{"formula": "orthorhombic Pb4Mg2Ge2SeS7", "sg": "Fmm2, no. 42", "xc": "r2SCAN", "formation energy [eV/atom]": -0.7}
{"formula": "InGa6Sb7", "sg": "Cm", "case": "neutral In-on-Ga antisite (site 5 of 6), 42-atom cell, from the pure elements", "xc": "PBEsol", "remark": "doubtful: it relaxed to a cell whose proportions differ from the given one's by over 8%", "formation energy [eV]": 0.2}